Within mBEEF, Cd2ZnSeS2 (Cmc21, orthorhombic) is found to have a theoretical energy gap of 1.88 eV.